Computed values

B1 TiC, Cr(Ti), 3.7% Cr
functional: MS-B86bl
electronic density of states near the Fermi level (within about 0.4 eV): 0.207 states/eV per atom